First-principles data

At the SOGGA level, Au2SeSO8 (space group P-4) shows an AuSO₄–AuSeO₄ mixing energy (I4̄ endmembers as reference) of 4.342 meV per atom.